DFT results

At the r2SCAN+rVV10 level, a 2D sheet of Ga3In3Se4Te2 shows an average electron effective mass of 0.20 m₀.
At the revTPSS level, the indium gallium aluminum phosphide In3Ga2AlP6 (Pm) shows an average electron effective mass of 0.10 m₀.
According to GGA-PBEsol, the yttrium scandium indium nitride Y2Sc2InN5 (C2/m) has an average electron effective mass of 0.36 m₀.
At the DFT-LDA level, a 2D sheet of 3R-molybdenum disulphide (R3m) (3-layer) shows an average electron effective mass of 0.75 m₀.
At the revPBE+D3(BJ) level, ilmenite-type magnesium metasilicate (remark: doubtful: the cell isn't fully relaxed) shows an average electron effective mass of 0.40 m₀.
At the GGA-PBEsol level, ordered AlP0.5As0.25Sb0.25 (Pm) (remark: doubtful) shows an average electron effective mass of 0.31 m₀.
According to GGA-PBEsol, SnPbZrTiO6 (R3m) has an average electron effective mass of 1.57 m₀.
According to MS2, P-gold monobromide has an average electron effective mass of 0.80 m₀.
According to RPBE, a 2D sheet of alpha-germanium monoselenide (Pnma) (2-layer) has an average electron effective mass of 0.16 m₀.
At the GGA-PBE level, ordered PbS0.8Te0.1Se0.1 (P-1) (remark: doubtful) shows an average electron effective mass of 0.15 m₀.
At the GGA-PBE level, Pb2SnS2Se (P3m1) (remark: doubtful: the gap is so narrow that the bands may be inverted) shows an average electron effective mass of 0.14 m₀.
According to DFT-LDA, NbO4P (Pna2_1) has an average electron effective mass of 0.81 m₀.
At the r²SCAN level, ordered Sc0.8In0.2N (I4/mmm) shows an average electron effective mass of 0.28 m₀.
According to PBEsol+D3(BJ), a 2D sheet of S5SeSn3 (Cm) (1-layer slab) (remark: doubtful) has an average electron effective mass of 0.36 m₀.
At the GGA-PBEsol level, AlGa4N8Sc2Y (I-4m2) shows an average electron effective mass of 0.25 m₀.
According to r²SCAN, ordered Ga0.2Al0.8As (I-4) (remark: doubtful) has an average electron effective mass of 0.33 m₀.
At the PW91 level, La4Hf3TiO14 (R-3m) shows an average electron effective mass of 2.27 m₀.
According to DFT-LDA, a sheet of SnHfO3 (R-3) (1 layer) (remark: doubtful) has an average electron effective mass of 2.27 m₀.
At the r2SCAN+rVV10 level, a 2D sheet of boron nitride (P-6m2) (1-layer slab) shows an average electron effective mass of 0.93 m₀.
At the GGA-PBEsol level, the bismuth gold oxide BiAuO3 (Ama2) shows an average electron effective mass of 1.11 m₀.
According to PBE+U, ordered CuIn0.5Ga0.5O2 (P-3m1) has an average electron effective mass of 0.37 m₀.
At the rev-vdW-DF2 level, a 2D sheet of brucite H2MgO2 (P-3m1) (3-layer) shows an average electron effective mass of 0.84 m₀.
At the rev-vdW-DF2 level, chromium silicon telluride (R-3) (remark: doubtful: the result may have an error that comes from the set-up or the analysis) shows an average electron effective mass of 1.02 m₀.
At the GGA-PBE level, Ba2HfO9SrTi2 (Cmmm) shows an average electron effective mass of 0.71 m₀.